DFT results

Crystal; System; Functional; Remark; Ns↑ − Ns↓ in the atom's PAW sphere [electrons]; p component of the local spin magnetization in the PAW sphere [electrons]; Spin-up minus spin-down d occupation in the atom's PAW sphere [electrons]
amorphous InGaZnO4 generated with a cooling rate of 270 K/ps; "In atom (neighbours O at 2.03, 2.18, 2.19, 2.20, 2.23 and 2.28 Å; nearest metal Ga at 3.11 Å; 4.41 Å from the defect) at an O vacancy with one H 3.7 Å away (charge 0; as H on metal; the missing O was bonded to 2 In and 1 Ga; the metals nearest to the vacant site are In at 2.0 Å, Zn at 2.2 Å, Zn at 2.6 Å, Zn at 2.7 Å and Ga at 2.9 Å)"; HSE06 on r²SCAN geometries; "a learned potential made the glass; it may ionize in a larger cell"; 0.004; 0.002; 0.001